Computed values

r2SCAN+rVV10 gives ZrO2:Mg (Pca2₁, 6.25% cation-site substitution, 3.12% of O sites vacant for charge balance) (zero stress, single Zr30Mg2O62 SQS, homogeneous polarization switching via the tetragonal phase) a volume per cation site (at the transition state) of 33.72 Å³ and a theoretical band gap (at the transition state) of 4.33 eV.
r2SCAN predicts that Mo in Im-3m ([111] tensile test under a steady hydrostatic tensile preload of 2 GPa, otherwise free to deform, stress and strain zeroed after preloading) has a distance between the Mo-Mo neighbours that the load stretches most (at 0% tensile strain) of 2.736 Å, a distance between the Mo-Mo neighbours that the load stretches most (at 1% tensile strain) of 2.763 Å, a distance between the Mo-Mo neighbours that the load stretches most (at 2.5% tensile strain) of 2.804 Å, a distance between the Mo-Mo neighbours that the load stretches most (at 5% tensile strain) of 2.873 Å, a distance between the Mo-Mo neighbours that the load stretches most (at 7.5% tensile strain) of 2.941 Å and a distance between the Mo-Mo neighbours that the load stretches most (at 10% tensile strain) of 3.010 Å.
r2SCAN gives a Ga atom (bonded to 4 O; 3.52 Å from the defect) at an O vacancy holding one H (charge +1; as H on metal; the missing O was bonded to 3 Ga; nearest metals Ga at 1.7 Å, Ga at 1.8 Å, Ga at 2.2 Å, Ga at 3.5 Å and Ga at 3.5 Å) in amorphous Ga-Zn oxide (Ga:Zn = 5:1) (remark: not checked against measurements; a learned potential made the glass; without the cell's charged background, about 0.2 eV higher per unit of positive charge; with the core hole its sign may differ) an initial-state Ga 1s binding-energy shift (relative to its element's mean in the defect-free film) of -0.40 eV and an initial-state Ga 1s binding-energy shift (relative to the same atom without the defect) of 0.03 eV.
ωB97M-V//ωB97X-D3(BJ) predicts that the gas-phase dissociation Zn(allyl)2⁺ → Zn(allyl) + allyl⁺ (remark: not checked against measurements) has a dissociation energy at 0 K of 2.70 eV.
HSE06 on r2SCAN+rVV10 geometries gives antipolar orthorhombic (Pbca) HfO2 with Ca on 6.25% of the cation sites and Mo on 6.25% of the cation sites (stress-free, one quasi-random Hf28Ca2Mo2O64 cell) (remark: not checked against measurements) a highest filled level relative to the polar Pca21 phase's (aligned at the anions) of -0.04 eV and a lowest empty level relative to the polar Pca21 phase's (aligned at the anions) of -0.09 eV.
HSE06 predicts that wz-AlN:Be,Si with 16.7% Be and 16.7% Si as percentages of all cation sites (fully relaxed, single Al32Be8Si8N48 SQS, single domain) (remark: not checked against measurements) has a piezoelectric constant e33 of 1.31 C/m², a piezoelectric constant e31 of -0.39 C/m², a piezoelectric constant e15 of -0.19 C/m² and a piezoelectric constant e31,f of a clamped film of -0.75 C/m².
HSE06 on r2SCAN geometries gives an O atom (bonded to 1 In and 2 Ga; 2.83 Å from the defect) at an O vacancy holding one H (charge +1; as H on metal; the missing O was bonded to 1 Ga and 2 Zn; nearest metals Ga at 1.7 Å, Zn at 2.0 Å, Ga at 3.0 Å, Zn at 3.1 Å and Ga at 3.7 Å) in amorphous InGaZnO4 of low density (5.53 g/cm³) (remark: such values missed their lab check; a learned potential made the glass) a quadrupole coupling C_Q of ¹⁷O of 6.27 MHz.
scalar-relativistic Hartree-Fock gives an isolated neutral S–Mn atom pair (lowest state found, E(AB) − E(A) − E(B)) (remark: not checked against measurements) an interaction energy (0.2 Å apart) of 7690.2 eV, an interaction energy (0.25 Å apart) of 4905.4 eV, an interaction energy (0.3 Å apart) of 3211.4 eV, an interaction energy (0.35 Å apart) of 2185.2 eV, an interaction energy (0.4 Å apart) of 1538.4 eV and an interaction energy (0.45 Å apart) of 1110.5 eV.
ωB97M-V//ωB97X-D3(BJ) gives the gas-phase DEA reaction CoF(OH) + e⁻ → Co(OH) + F⁻ (remark: not checked against measurements; spin-contaminated) a thermochemical threshold energy at 0 K of 1.99 eV.
HSE06 ΔSCF on r2SCAN+rVV10 geometries predicts that a surface N atom (bonded to 2 Si, and to Si of the adsorbate; 0.1 Å below the adsorbate-free surface's top heavy atom) beside reacted SiMe3Cl (split into C3H8Si (on N and Si), H (on N) and Cl (on Si)) on bare (0001) β-Si3N4 (surface concentration Γ = 0.67 nm⁻²) (remark: its lab check passed, but had no case like this; the surface is metastable, as it has a lower form; other products may be lower) has a core-level N 1s binding energy (from the vacuum level of the adsorbate-free surface, calibrated to one measured line) of 403.00 eV and a core-level N 1s binding-energy shift (relative to the substrate's own line) of 0.34 eV.
PBE0-D3(BJ)//ωB97X-D3(BJ) gives the gas-phase dissociative electron attachment e⁻ + GaMe2(AsH3) → GaMe(AsH3)⁻ + CH3 (remark: not checked against measurements) a thermochemical threshold energy at 0 K of 1.44 eV.
r2SCAN with a full core hole predicts that an O atom (neighbours Zn at 1.91 Å (which has 4 O), In at 2.15 Å (5 O), In at 2.19 Å (6 O), In at 2.20 Å (6 O)) in amorphous In-Zn oxide (In:Zn = 1:1) (defect-free, quenched sample 3, 1 eV broadening, energy scale calibrated to ZnO's measured peak) (remark: such values missed their lab check; a learned potential made the glass) has an onset of the O K-edge absorption (where the cross-section reaches 0.25 Mb) of 531.91 eV, a centroid of the O K-edge absorption (over 528 to 548 eV) of 538.31 eV, a peak energy of the O K-edge absorption (1st of 2 peaks) of 533.4 eV and a peak energy of the O K-edge absorption (2nd of 2 peaks) of 539.6 eV.
r2SCAN+rVV10//rev-vdW-DF2 gives RuH(PF2)2(PF3)2* dissociation into RuH(PF2)(PF3)2* and PF2* on Ru(0001) (remark: this method puts whole depositions too far uphill; a bond is so stretched that an adsorbate may be little more than its pieces) a reaction energy (each species adsorbed separately) of -0.06 eV.
r2SCAN with semicore states gives a Ga atom (bonded to 4 O at 1.84 to 1.90 Å) (the higher in coupling of 2 such) in non-crystalline Ga2O3 (pristine, quenched model 4) (remark: such values missed their lab check; a learned potential made the glass; the sign means little, as η is near 1) a quadrupole coupling C_Q of ⁷¹Ga of 16.2 MHz.
PBEsol gives the band of the torsion of OH bonded to Ge (one mode per cell) at the reacting site after the step O-H* + HfCl4 → O-HfCl3* + HCl on Ge(100)-2×1 saturated with one OH and one H per dimer (OH groups aligned on one side of the row) (computational cell 1.3 nm² in area) (remark: not checked against measurements; the product may have lower forms; rough, from few k-points) an infrared intensity (per cell, summed over both in-plane directions) of 260 km/mol.
r2SCAN+rVV10 gives the reaction O-AlMe2* + OH → O-AlMe(OH)* + Me (ligand's substitution by a radical; following O-H* + AlMe3 → O-AlMe2* + CH4; the grafted Al is bonded to one O and one OH of the surface) on hydroxylated α-cristobalite SiO2(101) (single silanols, 4.9 OH/nm²) (simulation box cross-sectional area: 1.63 nm2) a theoretical gap of the thin slab with its surface states (before the step) of 5.11 eV, a theoretical gap of the thin slab with its surface states (at the transition state) of 2.52 eV and a theoretical gap of the thin slab with its surface states (after the step, with any gaseous product gone) of 5.87 eV.